HfBr4 adsorbate on the clean (0001) surface of cobalt, coverage 1.19 per nm², intact by rev-vdW-DF2 → shortest bond from adsorbate Hf to surface Co 2.28 angstrom